Calculated properties

Within r2SCAN meta-GGA, the (10-10) surface of Lu2Mg7 (R3m) is found to have a surface energy of 0.88 J/m2. The (100) surface of SrGe (P21/c) was studied in r2SCAN meta-GGA, where its surface energy equals 0.49 J/m2. Within r2SCAN meta-GGA, Mg2PdO4(110) (Imma, No. 74) is found to have a surface energy of 1.52 J/m2. Within r2SCAN meta-GGA, the (001) surface of IrOs2O6 (Pbcn) is found to have a surface energy of 1.41 J/m2. Within GGA-PBEsol, the (331) surface of Al2Hf2O7 (Fd-3m) (remark: perhaps lowered by a distortion) is found to have a surface energy of 1.00 J/m2. Within r2SCAN meta-GGA, CaZr2O4(130) (Cmcm, No. 63) is found to have a surface energy of 1.02 J/m2. Within r2SCAN meta-GGA, Gd(CN2)F(001) (Pnma, No. 62) is found to have a surface energy of 0.58 J/m2. Within r2SCAN meta-GGA, CsBa2AgHg2Te2Se2F2(021) (Cm, No. 8) is found to have a surface energy of 0.31 J/m2. La6Rh5(101) (Pnnm, No. 58) was studied in r2SCAN meta-GGA, where its surface energy equals 0.98 J/m2. CsAu3Ga4(001) (P4/mmm, No. 123) was studied in r2SCAN+rVV10, where its surface energy equals 0.41 J/m2. Within r2SCAN+rVV10, As2TeSe2(401) (C2/m, No. 12) is found to have a surface energy of 0.22 J/m2. Within r2SCAN meta-GGA, MnNi2CdSb2(102) (I-42d, No. 122) is found to have a surface energy of 1.02 J/m2. Sc4Ru3In(310) (P4/mmm, No. 123) was studied in r2SCAN meta-GGA, where its surface energy equals 1.80 J/m2. Within r2SCAN+rVV10, (CO2)(TeF6)2(130) (C2/m, No. 12) is found to have a surface energy of 0.11 J/m2. The (0001) surface of HfTi6S14 (R-3) was studied in r2SCAN+rVV10, where its surface energy equals 0.11 J/m2. LiPO3NH3(21-31) (R3, No. 146) was studied in r2SCAN meta-GGA, where its surface energy equals 0.49 J/m2. Ti2GeN4(311) (Fd-3m, No. 227) was studied in r2SCAN meta-GGA, where its surface energy equals 1.73 J/m2. The (10-11) surface of Li7MgBi (P3m1) was studied in r2SCAN+rVV10, where its surface energy equals 0.63 J/m2. Within r2SCAN+rVV10, ordered Ga0.5Al0.5Te(01-18) (R3m, No. 160) (remark: may be polar) is found to have a surface energy of 0.49 J/m2. KNaTlGaF6(111) (P42/mmc, No. 131) was studied in r2SCAN meta-GGA, where its surface energy equals 0.52 J/m2. Within r2SCAN+U+rVV10, the (001) surface plane of nickel nitrate (Ni(NO3)2) (P-1, No. 2) is found to have a surface energy of 0.29 J/m2. Ba2CaB2N4(001) (Cmmm, No. 65) was studied in r2SCAN+rVV10, where its surface energy equals 0.84 J/m2. Within r2SCAN meta-GGA, the (112) surface of AcAl2 (Imma) (remark: perhaps lowered by a distortion) is found to have a surface energy of 0.87 J/m2. Ti4Ge3(310) (I-43d, No. 220) was studied in r2SCAN meta-GGA, where its surface energy equals 1.80 J/m2. The (20-21) surface of In5Ga3O12 (P63/mmc) was studied in r2SCAN meta-GGA, where its surface energy equals 1.48 J/m2. Within r2SCAN meta-GGA, the (010) surface of TlAg12Ga5B6O24 (C2) is found to have a surface energy of 1.12 J/m2. Within r2SCAN+rVV10, β-selenium dioxide(100) (Pmc21, No. 26) (remark: may be polar) is found to have a surface energy of 1.48 J/m2. PbCdBr4(001) (P2/c, No. 13) was studied in r2SCAN+rVV10 (remark: perhaps lowered by a distortion), where its surface energy equals 0.24 J/m2. Within r2SCAN meta-GGA, Re3CoB3(113) (Cmcm, No. 63) (nonmagnetic calculation) is found to have a surface energy of 2.16 J/m2. Within r2SCAN meta-GGA, HoPd2Ge(101) (Pnma, No. 62) is found to have a surface energy of 1.35 J/m2. Within r2SCAN meta-GGA, the (001) surface of CsSc4FeIrTe2 (P4/mmm) (no spin) is found to have a surface energy of 0.25 J/m2. Within r2SCAN+rVV10, Zr3TiO(100) (Pm-3m, No. 221) is found to have a surface energy of 1.84 J/m2.